Computed values

## α-cristobalite SiO2(101) with a single-silanol density of 4.9 nm⁻², band of the symmetric C-H stretch of CH3 bonded to Hf (one mode per cell) at the reacting site after the step O-H* + Hf(MeCp)2Me(OMe) → O-Hf(MeCp)2Me* + MeOH, cell area 1.6 nm²
PBEsol results
remark: not checked against measurements; the product may have lower forms; rough, from few k-points
infrared band strength per cell, summed over the two in-plane axes: 36 km/mol